DFT results

When a nearest-neighbor N_O–N_O pair in m-HfO₂ (charge +1, at a 3-fold site of O, C1 symmetry, atom: the other of the defect's two N, with 1 N and 2 Hf as neighbours) is calculated with DFT (r2SCAN), the on-site force constant along the stiffest axis (all other atoms fixed) is 36.5 eV/Å², the second-largest eigenvalue of the single-atom Hessian (all other atoms frozen) is 17.3 eV/Å² and the minimum principal value of the onsite force-constant tensor Φii (all other atoms clamped) is 6.17 eV/Å².

We ran DFT (r2SCAN) on the Siᵢ defect in c-Si (charge 0, Cs but nearly C2v symmetry, atom: the defect's Si, with 6 Si as neighbours) (remark: the structure may be metastable in r2SCAN) and found that its on-site force constant along the stiffest axis (all other atoms fixed) is 14.5 eV/Å², its second-largest eigenvalue of the single-atom Hessian (all other atoms frozen) is 7.66 eV/Å² and its minimum principal value of the onsite force-constant tensor Φii (all other atoms clamped) is 4.95 eV/Å².